Computed values

Formula & Case & Functional & Remark & Result \\
\hline
amorphous SiO$_2$ (OH/Si = 1/6, modeled as Si$_{36}$O$_{75}$H$_6$) & one Xe atom, TS structure at one cell's bottleneck, ring: 9 Si and 9 O, center to nearest atom of undisturbed glass: 0.57 Å, shortest contact: Xe–H 2.67 Å & r²SCAN+rVV10 & the glass is a bond-switching model & harmonic vibrational frequency of the guest's highest mode with the glass atoms frozen 150 cm⁻¹; ω$_{harm}$ of the guest (2nd highest mode, fixed host) 110 cm⁻¹ \\
vitreous SiO$_2$ & one Kr atom, static geometry at the minimum-energy site of one simulation cell, centre 3.09 Å from the closest atom of the guest-free glass, closest contact Kr···O = 3.16 Å & r²SCAN+rVV10 & a learned potential made the glass & harmonic vibrational frequency of the guest's highest mode with the glass atoms frozen 80 cm⁻¹; ω$_{harm}$ of the guest (2nd highest mode, fixed host) 60 cm⁻¹; 3rd highest harmonic vibrational wavenumber of the guest in the rigid glass 30 cm⁻¹ \\
amorphous SiCN:H dielectric whose H atomic fraction is 39% (represented by Si$_{36}$N$_{22}$C$_{28}$H$_{54}$) & one N2 molecule, at one cell's bottleneck, in a ring of 13 Si, 10 C and 3 N atoms, centred 1.78 Å from the nearest atom of the undisturbed glass, closest contact N to H 2.28 Å, at the transition state & r²SCAN+rVV10 & the glass is a bond-switching model & harmonic vibrational frequency of the guest's highest mode with the glass atoms frozen 2490 cm⁻¹; ω$_{harm}$ of the guest (2nd highest mode, fixed host) 210 cm⁻¹; 3rd highest harmonic vibrational wavenumber of the guest in the rigid glass 190 cm⁻¹; 4th highest guest harmonic frequency in the frozen-host approximation 150 cm⁻¹; 5th highest guest harmonic frequency in the frozen-host approximation 130 cm⁻¹ \\
amorphous BN with sp² bonding & one Ne atom, static geometry at the minimum-energy site of one simulation cell, centre 2.86 Å from the closest atom of the guest-free glass, closest contact Ne···N = 2.90 Å & r²SCAN+rVV10 & the glass is a bond-switching model & harmonic vibrational frequency of the guest's highest mode with the glass atoms frozen 120 cm⁻¹; ω$_{harm}$ of the guest (2nd highest mode, fixed host) 90 cm⁻¹; 3rd highest harmonic vibrational wavenumber of the guest in the rigid glass 60 cm⁻¹ \\